With r2SCAN+rVV10 on rev-vdW-DF2 geometries, we obtain for an ordered monolayer of the aminosilane C16H37NSi (O-H* + R-SiMe2(NMe2) → O-SiMe2R* + HNMe2, R = dodecyl) on Si(111), with one OH on each top Si atom (3.13 molecules per nm², 2 per cell) (remark: not checked against measurements; includes a rearrangement of the surface) an average reaction energy per adsorbate (uncoated surface and gas as reference, negative = favourable) of -1.32 eV.

Calculations on an Al dangling bond (backed by three N) with added O near the interface of Si3N4 on the polar faces of Al0.25Ga0.75N (0.7 Å into the Al0.25Ga0.75N from interface 1, the metal face, (0001), of Al0.25Ga0.75N against Si3N4) with HSE06 (remark: one site in one model; the site was built around H, so may be tight; a lower structure may be missing; the passivant also bonds to other atoms; the defect moves or rebonds away from this site; not checked against measurements) yield a passivation reaction energy relative to O₂ molecules, with the Fermi level at Al₀.₂₅Ga₀.₇₅N midgap (negative if exothermic) of -4.60 eV and a passivation reaction energy (negative if exothermic) from H2O, releasing H2 (Fermi level at mid-gap of Al0.25Ga0.75N) of -1.98 eV.

With HSE06, we obtain for the (Si_Zr–C_O) defect complex in m-ZrO₂ (charge -1, spin 1/2, on the O site with 4 Zr at a mean 2.21 Å, about C1 symmetry, nucleus: Zr with 6 O at 2.04 to 2.30 Å and 1 C at 2.38 Å, 2.38 Å from the atom with the most spin) (remark: this charge is never the stable one) a f-electron spin density integrated over the atomic PAW sphere of 0.001 electrons.

With r2SCAN-D4/SMD//B3LYP-D4, we obtain for the acidic hydrolysis of the Si-Si bond of SiH(OH)₂-SiH₃ (Si cluster model) by H₃O⁺(aq) (3 further explicit waters, etchant at 1 mol/L, direct path with no adduct) (remark: this method missed its lab check; the change with temperature is unreliable; probably too high, as the hydronium must stay beside the bond) a log10(k_Eyring/s⁻¹) per bond at 80 °C with 1 mol/L etchant of -8.9 and a log10(k_Eyring/s⁻¹) per bond at 160 °C with 1 mol/L etchant of -6.7.

Calculations on the elementary step Zn(C₂H₅)₂* → Zn(C₂H₅)* + C₂H₅* on Mo(110) in the presence of 3.6 preadsorbed C₂H₅ per nm² (1.12 nm² cell) with harmonic transition-state theory on r2SCAN+rVV10//rev-vdW-DF2 (remark: the same calculation in rev-vdW-DF2 missed its lab check on clean surfaces' barriers; the layer rearranges into a higher form than its reference, and a lower one may exist; an adsorbed state may be short-lived; may be too fast, as any rise to the separated fragments isn't counted) yield a 200 °C forward rate constant, log10(k/s⁻¹) of 12.1, a 300 °C forward rate constant, log10(k/s⁻¹) of 12.3 and a 400 °C forward rate constant, log10(k/s⁻¹) of 12.5.

With r2SCAN, we obtain for an O atom (bonded to 1 In, 1 Ga and 1 Zn; 3.72 Å from the defect) at an O vacancy with one H 3.4 Å away (charge -1; as H on metal; the missing O was bonded to 1 Ga and 2 Zn; the metals nearest to the vacant site are Zn at 1.6 Å, Zn at 1.7 Å, Zn at 2.1 Å, Zn at 2.2 Å and Zn at 3.3 Å) in amorphous phase of In-Ga-Zn-O with 1:1:4 cation stoichiometry (remark: such values missed their lab check; a learned potential made the glass; it may ionize in a larger cell; metals trap two of the electrons, and in HSE06 such forms are almost never as stable as charge +1; includes a lasting rearrangement of the glass) a ¹⁷O quadrupolar coupling constant C_Q of 4.91 MHz and a ηQ of 0.33.

Calculations on the etch step F(g) → F (on the site's own Ge), with none of the surface's bonds parted (the first reaction of F• near the Ge-Ge back bond of (*Ge)3GeCl) on slab of Ge(111) whose top-layer atoms are each capped with one Cl (1.25 nm² cell) with HSE06-D3(BJ)//r2SCAN+rVV10 (remark: its k-points omit Γ, so the gap may be too wide) yield a calculated electronic band gap of the thin slab prior to the step, with surface states included of 1.72 eV, a slab HOMO energy vs. vacuum before the reaction step of -6.53 eV and a pre-reaction lowest unoccupied energy level of the slab with respect to vacuum of -4.81 eV.

Calculations on the point defect Au_C in diamond (C) (charge -2, spin 1/2, about Cs symmetry, nucleus: Au with 7 C at 1.91 to 2.53 Å, part of the defect, 1.92 Å from the atom with the most spin) with HSE06 (remark: transition-metal guests' couplings missed their lab check; the orbital term is left out, and may be large) yield a principal component of the ¹⁹⁷Au HFC tensor with the smallest absolute value of 27.3 MHz, a ¹⁹⁷Au principal hyperfine coupling constant of intermediate magnitude of -85.8 MHz, an A(¹⁹⁷Au) principal value (largest in magnitude) of -89.5 MHz and a ¹⁹⁷Au isotropic hyperfine coupling from core spin polarization of -22.2 MHz.

With r2SCAN, we obtain for an O atom (bonded to 1 Ga and 2 Zn; 3.51 Å from the defect) at an O vacancy with one H 4.0 Å away (charge -1; as H on metal; the missing O was bonded to 1 Ga and 2 Zn; the metals nearest to the vacant site are Zn at 1.4 Å, Zn at 1.7 Å, Ga at 2.1 Å, Ga at 3.1 Å and Zn at 3.2 Å) in a-GaZnO (Ga:Zn = 1:2) (remark: such values missed their lab check; a learned potential made the glass; metals trap two of the electrons, and in HSE06 such forms are almost never as stable as charge +1) a ¹⁷O quadrupolar coupling constant C_Q of 4.83 MHz and a ηQ of 0.35.

With HSE06 ΔSCF on r2SCAN geometries, we obtain for the (Fᵢ–Be_Ga) defect complex in wurtzite GaN (space group P6₃mc) (charge 0, atom: F with 1 N at 1.54 Å and 1 Be at 1.62 Å, part of the defect) (remark: such values missed their lab check, which had only other elements) a F 1s XPS chemical shift vs. F on the N site (q = +2) of -0.55 eV.

With binary-encounter-Bethe (BEB) theory on Hartree-Fock orbitals with an ωB97M-V threshold, we obtain for gaseous SnH2(SiH3) (name: dihydrido(silyl)tin) (remark: this method missed its lab check) a maximum total electron-impact ionization cross section of 9.77 Å².

Calculations on the reaction CoH(PF3)4* → CoH(PF3)3* + PF3* on Si-terminated CoSi2(111) precovered with 16.1 Si per nm² (1.49 nm² cell) with RPBE//rev-vdW-DF2 (remark: the barrier may be too high, as the path starts above the reactants' lowest state; the saddle is mainly another motion than the bond's breaking; the reactant is unbound in this method, so this means little) yield an ETS − EIS, with the adsorbed reactant as initial state of 1.61 eV.

Calculations on a Cl atom (bonded to Ta; accepting 2 H bonds from O; one of 5 alike) of intact adsorbed TaCl5 on β-Si₃N₄ (0001) facet functionalized with OH at 6.0/nm² and NH at 6.0/nm² (coverage 0.67 per nm²) with r2SCAN ΔSCF on r2SCAN+rVV10 geometries (remark: its lab check passed, but had no case like this; the surface is metastable, as it has a lower form; a bond of the surface opens) yield a Cl 2p3/2 binding energy (referenced to the vacuum level of the adsorbate-free surface, calibrated to one measured line) of 204.17 eV.

With LAK on r2SCAN geometries, we obtain for a Ga atom (bonded to 5 O; 3.77 Å from the defect) at interstitial H (charge +1; as a hydroxyl; nearest metals Ga at 2.3 Å, Ga at 2.6 Å, Ga at 2.8 Å, Ga at 2.8 Å and Ga at 2.8 Å) in amorphous In-Ga oxide (In:Ga = 1:5) (remark: such values missed their lab check; a learned potential made the glass; the sign means little, as η is near 1) a C_Q(⁷¹Ga) of 21.6 MHz.

Calculations on a suspended (110)-oriented film, 1.19 nm in thickness, of ScAl (space group Pm3̄m) (5 atomic layers) with r2SCAN yield an optimized spacing between layers 1 and 2, counted from the top surface of 2.414 Å, an optimized spacing between layers 2 and 3, counted from the top surface of 2.408 Å and an optimized spacing between layers 3 and 4, counted from the top surface of 2.408 Å.

Calculations on the etch step (*O)3Si(OH) + HCl(g) → (*O)2SiCl(OH) + *OH (HCl breaking the Si-O back bond) on amorphous SiO₂ with a free OH density of 1.4 nm⁻² (at the Si that starts bonded to O at 1.62, O at 1.63, O at 1.65 and O at 1.66 Å, whose 1.66 Å bond breaks, 1.45 nm² cell) with HSE06-D3(BJ)//r2SCAN+rVV10 (remark: not checked against measurements; one patch of a glass that a learned potential made; one site of one small amorphous model; the surface is metastable, as it has a lower form) yield a reactant adsorption energy (negative if bound) of -0.39 eV and a relative energy of the product (separated reactants = 0) of -1.47 eV.

Calculations on amorphous indium gallium zinc oxide (In:Ga:Zn = 5:1:3 in atomic ratio) with interstitial chlorine (at a site where it rests at charge -1 as a chloride ion, with Cl bonded to In at 2.75 Å, In at 2.77 Å, In at 2.81 Å, Fermi level at the conduction band minimum, against ½Cl2) with r2SCAN (remark: a learned potential made the glass; not checked against measurements; one site in one model; includes a lasting rearrangement of the glass) yield an E^f (q = -1) of -1.35 eV.

With r2SCAN+rVV10, we obtain for the ligand transfer F* + BCl3 → Cl* + BFCl2, which hands Cl to a top Ga atom (originally bonded to 5 F; already with 1 Cl in place of as many F) on (011̄2) GaF₃ at the fivefold site (2.01 nm² cell) (remark: not checked against measurements; other bonds change too; the ligand ends on another atom) a ΔE (separated reactants → separated products) of -0.98 eV and an E_des(product) of 0.20 eV.

With optB88-vdW//rev-vdW-DF2, we obtain for the reaction Si3H8* → SiH3SiHSiH3* + H* on Co/Si-terminated CoSi(100) precovered with 1.9 (EtCp) per nm² (1.56 nm² cell) (remark: the same calculation in rev-vdW-DF2 missed its lab check on clean surfaces' barriers; it may split as it lands; the barrier may be too high, as the path starts above the reactants' lowest state) an ETS − EIS, with the adsorbed reactant as initial state of 0.56 eV.

Calculations on the (Hᵢ–Mg_Al) defect complex in w-AlN (charge +1, spin 1/2, about Cs symmetry, nucleus: Mg with 4 N at 1.98 to 2.23 Å, part of the defect, 2.23 Å from the atom with the most spin) with DD-PBE0 on HSE06 geometries yield an integrated spin magnetization in the atom's Voronoi volume of 0.023 electrons.

Calculations on an O atom (bonded to 3 In and 1 Zn; 3.24 Å from the defect) at an O vacancy (charge +2; the missing O was bonded to 1 In and 3 Zn; nearest metals Zn at 2.2 Å, Zn at 2.4 Å, Zn at 2.4 Å, In at 2.6 Å and Zn at 3.1 Å) in a-InZnO (In:Zn = 1:3) with HSE06 on r2SCAN geometries (remark: such values missed their lab check; a learned potential made the glass) yield a ¹⁷O quadrupolar coupling constant C_Q of -2.08 MHz.

With r2SCAN with a full core hole, we obtain for an O atom (neighbours In at 2.13 Å (which has 5 O), In at 2.16 Å (5 O), In at 2.23 Å (6 O), In at 2.27 Å (6 O); 2.84 Å from the defect) at an O vacancy (charge 0; the missing O was bonded to 1 In, 1 Ga and 1 Zn; nearest metals Ga at 1.7 Å, Zn at 1.7 Å, In at 2.2 Å, In at 3.0 Å and Zn at 3.3 Å) in amorphous phase of In-Ga-Zn-O with 2:1:3 cation stoichiometry (1 eV broadening, energy scale calibrated to ZnO's measured peak) (remark: such values missed their lab check; a learned potential made the glass) an O K-edge absorption onset at a cross section of 0.25 Mb of 531.40 eV, a center of gravity of the O K-edge absorption from 528 to 548 eV of 538.16 eV, an O K-edge XAS peak position (1st of 2 peaks) of 532.4 eV and a position of the 2nd of 2 oxygen K-edge absorption peaks of 538.9 eV.

Calculations on gaseous Mg(SiMe3)2⁺ (doublet, cation of: bis(trimethylsilyl)magnesium) with ωB97X-D3(BJ) yield a magnesium–silicon distance (centre to ligand) of 2.705 Å and a Si–Mg–Si interatomic angle of 180 °.

Calculations on heavily doped Ge (Fd-3m) with Ti substituting for 0.781% of the host atoms (3.4×10²⁰ cm⁻³) (periodic array of neutral dopants, at the undoped r2SCAN lattice, no spin-orbit coupling, conduction band edge taken at L) with HSE06 on r2SCAN geometries (remark: not checked against measurements) yield a host-band free-carrier density normalised to the dopant density of 0.00.

With r2SCAN+rVV10, we obtain for polar orthorhombic (Pca21) ZrO2 with Si on 3.12% of the cation sites and Ce on 3.12% of the cation sites (stress-free, one quasi-random Zr30SiCeO64 cell, uniform polarization reversal with the polar and spacer layers swapping roles) (remark: this method missed its lab check; real films switch at far lower fields) an intrinsic coercive field from the maximum slope of the switching path, forward of 6.8 MV/cm and an intrinsic coercive field from max. dE/dP along the path, backward switching of 6.6 MV/cm.

Calculations on an O vacancy with added N near the interface of amorphous HfO2 on amorphous InGaZn4O7 (0.9 Å into the amorphous InGaZn4O7 from interface 2) with HISS (remark: one site in one model; the defect moves or rebonds away from this site; includes a wider rearrangement of the stack; the same calculation in HSE06 missed its lab check) yield a (+5/+4) charge transition level above the a-InGaZn₄O₇ VBM of 1.53 eV.

With RPBE//rev-vdW-DF2, we obtain for the reaction Co(tmeda)Cl2* + BH2* → Co(tmeda)Cl* + BH2Cl* on Co(0001) (tmeda: tetramethylethylenediamine) (remark: a bond is so stretched that an adsorbate may be little more than its pieces; the barrier may be far too high, as the path may not begin at the reactant's lowest pose; the path's real top is probably higher; only an estimate, as no saddle converged; further bonds break past the saddle) an activation energy relative to the separately adsorbed reactants of 1.89 eV.

Calculations on Si on Y's site next to a vacancy of O in cubic Y2O3 (space group Ia-3) (charge +2, spin 1/2, on the Y site with 6 O at a mean 2.28 Å, about C1 symmetry, nucleus: O with 1 Si at 1.68 Å and 3 Y at 2.46 to 2.76 Å, 2.46 Å from the atom with the most spin) with r2SCAN on HSE06 geometries yield a nuclear quadrupole coupling constant of ¹⁷O of -3.81 MHz and an integrated spin magnetization in the atom's Voronoi volume of 0.044 electrons.

With HSE06 on r2SCAN geometries, we obtain for a Ga atom (bonded to 6 O; to 5 O without the defect; 3.85 Å from the defect) at interstitial H (charge -1; as H on metal; nearest metals Ga at 1.6 Å, Zn at 2.1 Å, In at 2.8 Å, Zn at 3.0 Å and Zn at 3.2 Å) in amorphous phase of In-Ga-Zn-O with 1:2:1 cation stoichiometry (remark: such values missed their lab check; a learned potential made the glass; usually not the lowest form at this charge) a C_Q(⁷¹Ga) of -12.5 MHz.

Calculations on a Cl atom (bonded to 3 W of the surface) of the adsorbed product of the step MoO2Cl2 → MoO2Cl* + Cl* on W(110), with half a layer of O in threefold hollows (2×1) (coverage 0.88 per nm²) with PBEsol ΔSCF on r2SCAN+rVV10 geometries (remark: not checked against measurements; the product may have lower forms) yield a Cl 2p3/2 binding energy shift relative to Cl bonded to Mo in gas-phase MoO₂Cl₂ (work function of the adsorbate-free surface added) of -2.14 eV.

With CCSD(T)//ωB97X-D3(BJ), we obtain for the gas-phase ion-pair formation e⁻ + SiEt3Cl → SiEt3⁺ + Cl⁻ + e⁻ (remark: not checked against measurements) a thermochemical reaction threshold ΔE(0 K) of 7.59 eV.

With r2SCAN on HSE06 geometries, we obtain for the (Y_Zr–Ta_Hf) defect complex in ordered Hf₀.₅Zr₀.₅O₂ (space group Pc) (polar orthorhombic phase, Hf and Zr in alternate (001) planes, charge -1, spin 1/2, about C1 symmetry, nucleus: Zr with 7 O at 2.05 to 2.25 Å, 3.46 Å from the atom with the most spin) (remark: not checked against measurements; the sign means little, as η is near 1) a quadrupolar coupling constant of ⁹¹Zr of -14.9 MHz.